Formula	Symmetry	Case	experiment	Theory	Remark	Result
rhombohedral Sc<sub>3</sub>LaO<sub>6</sub>	R3, #146	-	-	DFT (PBE)	-	minimum optical phonon frequency ω<sub>min</sub> at the Γ point (imaginary modes negative) 112.4 1/cm
orthorhombic AlBN<sub>2</sub>	Pmm2, #25	-	-	LAK	doubtful: it includes the strain energy of another functional's geometry	E<sub>form</sub> -0.95 eV per atom
CsLaTi2O6	P4/mmm	-	-	SevenNet-0 (machine-learned potential)	without LO-TO splitting	highest optical phonon frequency at Γ 669 1/cm
trigonal Gd<sub>2</sub>O<sub>2</sub>Se	P-3m1, #164	uniaxial strain ∥ [0001]: -0.75%	-	DFT (PBEsol)	without LO-TO splitting	highest optical phonon frequency at Γ 433 1/cm
cubic RbAu	Pm-3m, #221	(001) biaxial strain, ε = +0.75%	unstrained RbAu (CsCl type, Pm-3m): density = 6.78 g/cm³	DFT (PBE)	-	crystallographic density D<sub>x</sub> 6.287 g/cm3; average nearest-neighbor distance 3.646 Å; shortest Au–neighbor distance in the first coordination shell 3.646 Å; largest Au–ligand distance in the first coordination shell 3.646 Å; strain along the (001) plane normal -0.484 %
trigonal YSc<sub>2</sub>N<sub>3</sub>	P-3m1, #164	(0001) biaxial strain, ε = -0.5%	-	LDA (VWN)	-	computed E<sub>gap</sub> 0.00 eV
tetragonal Ni₂ErSi₂	I4/mmm	+1.5% isotropic strain within the (100) plane	-	CHGNet 0.3.0 (machine-learned potential)	-	E(ε) − E(0) 2.839 meV/atom; ⟨σ<sub>∥</sub>⟩ (tension positive) 2.055 GPa
ScTeCl	-	ultrathin sheet	-	PET-MAD-S 1.6 (machine-learned potential)	-	minimum optical phonon frequency ω<sub>min</sub> at the Γ point (imaginary modes negative) 125.5 1/cm
monoclinic ZrTi<sub>5</sub>N<sub>6</sub>	C2/m, #12	under uniaxial strain of +2.4% in the [010] direction, other dimensions fixed	-	r2SCAN meta-GGA	-	mean density of states in a window of roughly ±0.4 eV centred on E<sub>F</sub> 0.401 states/eV per atom
orthorhombic FeTeSe	Pmn2<sub>1</sub>, #31	-	-	rSCAN	doubtful	conduction-band effective mass 1.39 m_0
monoclinic Ga<sub>2</sub>AlInO<sub>6</sub>	Cm, #8	-	-	SevenNet-l3i5 (machine-learned potential)	-	E<sub>form</sub> -2.04 eV per atom
tetragonal GeIn<sub>2</sub>S<sub>2</sub>Te<sub>2</sub>	I-4m2, #119	-	-	vdW-DF-cx	-	computed E<sub>gap</sub> 0.00 eV